At the DFT-PBEsol level, the Si_{Ga} defect in Fe1 Ga1 Mn1 Ru1 (R3m) (substitution level 1/8) shows a substitution energy of -1.16 eV.
According to DFT (LDA), the Na_{Nb} defect in double perovskite Sr2AlNbO6 (substitution level 1/4) (remark: doubtful: it includes the strain energy of another functional's geometry) has a substitution energy of 13.42 eV.
According to DFT-HSE06, Rh3 Ru4 (0001) (P6_3/m) (10.7 Å thin film) has a calculated band gap of 0.00 eV.
According to r2SCAN+D4, the N_{B}^0 defect in B1 C4 Cs1 N4 (I4_1/a) (40-atom supercell, referenced to the pure elements) has a formation energy of 2.86 eV.
According to rMS-RPBEl, a neutral As-on-Al antisite (next to 6 As) in Al2PAs (R-3m) (32-atom cell, from the pure elements) (remark: doubtful: it includes the strain energy of another functional's geometry) has a formation energy of 0.77 eV.
According to r2SCAN+SOC, the Ca_{i}^0 defect in Ca2 Ga1 Pt4 Sn3 (P-4m2) (30-atom supercell) has a density of states within about 0.4 eV of the Fermi level of 0.396 states/eV per atom.
According to r2SCAN0, the Li_{Ni}^0 defect in Li3 Ni2 O6 Sb1 (C2/m) (36-atom supercell) has a calculated gap between filled and empty levels of 2.781 eV, a net spin moment of the cell of 9 μB and a largest spin moment on one atom of 1.766 μB.
According to PET-OMat-S (machine-learned potential), Se1 Si2 Te1 Zr2 (P4mm) has a formation energy of -0.94 eV/atom.